Task: estimate the transition-state theory on optB88-vdW//r2SCAN+rVV10 result for MoF6 adsorbed on a full inhibitor layer of bis(dimethylamino)dimethylsilane (bound by SiMe2(NMe2)2 + H* → SiC4H12N* + C2H7N; 2.1 per nm²) on amorphous SiO2 with 4.1 OH per nm² (1.45 nm² cell) (remark: not checked against measurements; one patch of a glass that a learned potential made; the slab has a lower form; with estimated vibrations).
Answer: Arrhenius activation energy of molecular desorption at 400 °C 0.68 eV, log10 k_des (k_des in s⁻¹) for desorption of the intact molecule at 250 °C 8.8, log10 k_des (k_des in s⁻¹) for desorption of the intact molecule at 400 °C 10.3 and log10 k_des (k_des in s⁻¹) for desorption of the intact molecule at 550 °C 11.2